Calculated properties

- NaHCl2 (Pnnm, no. 58), +4.5% uniaxial strain parallel to [010]: evGW0@r²SCAN calculated band-gap energy 8.87 eV